Simulation summary

Calculations on a rhenium-for-aluminum substitution in cubic ordered In<sub>0.25</sub>Al<sub>0.75</sub>P in P-43m, cubic (ordered alloy) with DD-RSH-CAM yield a nearest-neighbor Re-P distance (charge state -1) of 2.32 Å and an off-center displacement of Re (charge state -1) of 0.04 Å.